Compound & Space group & Case & Method & Phonon frequency below which 50% of the heat is carried [1/cm] & Phonon frequency below which 90% of the heat is carried [1/cm] \\
\hline
hcp Ru & P63/mmc & at 300 K & DFT-r2SCAN & 161 & 216 \\
AuInS & P21/c & at 300 K & DFT-r2SCAN & 32 & 82 \\
CuSnIrS4 & No. 74 & 600 K & DFT-r2SCAN & 44 & 121 \\
FeInF6 & No. 148 & 300 K & r2SCAN+U & 56 & 169 \\
BaSrMgTe3 & No. 62 & 300 K & r2SCAN+rVV10 & 36 & 87 \\
CuPtRhS4 & No. 74 & 300 K & DFT-r2SCAN & 56 & 99 \\
Ba3Mg2Cu2P4 & P-3m1 & at 300 K & DFT-r2SCAN & 64 & 202 \\
SrMn6O11 & No. 36 & 300 K & r2SCAN+U & 71 & 252 \\